| Formula | Symmetry | Functional | E_f [eV atom⁻¹] |
|---|---|---|---|
| CaLa6Mg | C2/m | r2SCAN meta-GGA | 0.0 |
| SrPd2Al | P6_3/mmc | r2SCAN meta-GGA | -0.8 |
| Nd5Ni6In11 | Cmmm | r2SCAN meta-GGA | -0.5 |
| HfZrAs2Se2 | Imm2 | r2SCAN meta-GGA | -1.2 |
| Ba2Cu2PuS5 | C2/m | r2SCAN meta-GGA | -1.7 |
| PaZrBr5 | P2_1/m | r2SCAN+rVV10 | -1.5 |
| NbFe2Ir | P4/mmm | r2SCAN meta-GGA | -0.2 |
| Y3ScSi2C | Immm | r2SCAN meta-GGA | -0.8 |
| HfBi2 | Pnnm | r2SCAN+rVV10 | -0.2 |
| Mg2NiWO6 | P2_1/c | r2SCAN+U | -2.3 |
| TaVMoO6 | P-31c | r2SCAN+U | -2.6 |
| Sr3AlSb3 | Pnma | r2SCAN+rVV10 | -1.1 |
| YFe6As4 | P-6m2 | r2SCAN meta-GGA | -0.3 |
| ZnNb6S8 | P-3 | r2SCAN meta-GGA | -1.2 |
| YNi6Sn6 | Immm | r2SCAN meta-GGA | -0.3 |
| ZrTa2Mo | Immm | r2SCAN meta-GGA | 0.0 |
| Ca2Co3As4 | P-4m2 | r2SCAN meta-GGA | -0.6 |